First-principles data

Pt2AgAu5 [No. 139], -2% uniaxial strain along [110] by EAM (force field) -> V/N 16.3 Å³ per atom
CaSn2S3 [No. 139], +1% uniaxial strain along [100] by PET-OMAD-S (machine-learned potential) -> V/N 23.5 Å³ per atom